Calculated properties

Crystal, Symmetry, Method, Result
Ga2PtRhSr, No. 119, r²SCAN, Bader partial charge averaged over Sr sites 1.41 e; Bader partial charge averaged over Rh sites -0.63 e; Bader partial charge averaged over Pt sites -1.09 e; Bader partial charge averaged over Ga sites 0.16 e
Fe2Y3Ge3, No. 63, r²SCAN, Bader partial charge averaged over Y sites 1.57 e; Bader partial charge averaged over Fe sites -0.20 e; Bader partial charge averaged over Ge sites -1.44 e
GaBiSe3, No. 11, r2SCAN+rVV10, Bader partial charge averaged over Bi sites 1.14 e; Bader partial charge averaged over Ga sites 1.07 e; Bader partial charge averaged over Se sites -0.74 e
SnGeSe3, P-31m, r2SCAN+rVV10, Bader partial charge averaged over Sn sites 1.04 e; Bader partial charge averaged over Ge sites 0.75 e; Bader partial charge averaged over Se sites -0.60 e
Pt6Co3La14, No. 156, r²SCAN, Bader partial charge averaged over La sites 1.17 e; Bader partial charge averaged over Co sites -1.53 e; Bader partial charge averaged over Pt sites -1.97 e
AuCoHf4, No. 123, r²SCAN, Bader partial charge averaged over Hf sites 0.70 e; Bader partial charge averaged over Co sites -1.37 e; Bader partial charge averaged over Au sites -1.43 e
GaCo2Zr2, No. 15, r²SCAN, Bader partial charge averaged over Zr sites 1.42 e; Bader partial charge averaged over Co sites -1.13 e; Bader partial charge averaged over Ga sites -0.58 e
ZnRhMg4, No. 140, r²SCAN, Bader partial charge averaged over Mg sites 1.33 e; Bader partial charge averaged over Rh sites -3.59 e; Bader partial charge averaged over Zn sites -1.72 e
InAuMg2Ba, No. 107, r²SCAN, Bader partial charge averaged over Ba sites 1.24 e; Bader partial charge averaged over Mg sites 1.34 e; Bader partial charge averaged over Au sites -2.23 e; Bader partial charge averaged over In sites -1.68 e
Zn2SiO4-III, -, r²SCAN, Bader partial charge averaged over Zn sites 1.36 e; Bader partial charge averaged over Si sites 3.31 e; Bader partial charge averaged over O sites -1.51 e
Sr5As2OSe, No. 36, r2SCAN+rVV10, Bader partial charge averaged over Sr sites 1.43 e; Bader partial charge averaged over As sites -2.05 e; Bader partial charge averaged over O sites -1.52 e; Bader partial charge averaged over Se sites -1.52 e
Cu3LaLi4F12, No. 204, r2SCAN+U, Bader partial charge averaged over Li sites 0.91 e; Bader partial charge averaged over La sites 2.37 e; Bader partial charge averaged over Cu sites 1.22 e; Bader partial charge averaged over F sites -0.81 e
Ni4MgNdH4, No. 31, r²SCAN, Bader partial charge averaged over Nd sites 1.57 e; Bader partial charge averaged over Mg sites 1.58 e; Bader partial charge averaged over Ni sites -0.32 e; Bader partial charge averaged over H sites -0.47 e
CuPtCa2N, No. 123, r²SCAN, Bader partial charge averaged over Ca sites 1.42 e; Bader partial charge averaged over Pt sites -1.50 e; Bader partial charge averaged over Cu sites 0.30 e; Bader partial charge averaged over N sites -1.63 e
Al4RhNiY2, No. 38, r²SCAN, Bader partial charge averaged over Y sites 1.62 e; Bader partial charge averaged over Ni sites -3.07 e; Bader partial charge averaged over Rh sites -3.71 e; Bader partial charge averaged over Al sites 0.89 e
Ca3Zn3In8, Immm, r²SCAN, Bader partial charge averaged over Ca sites 1.34 e; Bader partial charge averaged over Zn sites -0.19 e; Bader partial charge averaged over In sites -0.43 e